{"formula": "Sr2AuP", "sg": "Fm-3m, cubic", "xc": "BLYP", "atomic volume [Å3/atom]": 28.2}
{"formula": "Mg2CoSn", "sg": "P63/mmc", "case": "+1% uniaxial strain along [11-20]", "xc": "DFT (PBEsol)", "near-Fermi-level density of states (DOS, window half-width ≈ 0.2 eV) [states/eV per atom]": 0.582, "E_strain [meV per atom]": 0.777, "uniaxial stress (tension positive) [GPa]": 1.198}
{"formula": "Sr3PbSe4", "sg": "P4/mmm, tetragonal", "case": "+0.5% biaxial strain in the (001) plane", "xc": "SevenNet-0+D3(BJ) (machine-learned potential)", "E_strain [meV per atom]": 0.508, "avg. in-plane stress (+ = tension) [GPa]": 0.533}
{"formula": "CuInSiO4", "sg": "Imma, orthorhombic", "xc": "PBEsol+D3(BJ)", "remark": "doubtful: it includes the strain energy of another functional's geometry", "E_f [eV/atom]": -1.77}
{"formula": "HfMn2Cu2Zn", "sg": "Imm2", "xc": "HSE06 hybrid DFT", "calculated bandgap [eV]": 0.00}
{"formula": "In3AlAs2Sb2", "sg": "Pmm2, orthorhombic", "case": "+3% uniaxial strain along [010]", "xc": "r2SCAN0", "calculated smallest valence-to-conduction band gap at the same k-point [eV]": 1.284}
{"formula": "Ru2Al3", "sg": "I4/mmm, tetragonal", "xc": "PET-OMat-S (machine-learned potential)", "remark": "without LO-TO splitting", "highest Γ-point phonon frequency [cm^-1]": 386}
{"formula": "Na2CaMgAs2", "sg": "P-4m2, tetragonal", "xc": "DFT (PBEsol)", "elastic stiffness c33 [GPa]": 57.72, "elastic stiffness c44 [GPa]": 6.23, "polycrystalline Poisson's ratio ν (Hill average)": 0.311, "polycrystalline longitudinal sound velocity [km/s]": 4.063, "polycrystalline shear wave velocity [km/s]": 2.127, "θD from elastic constants [K]": 240.0}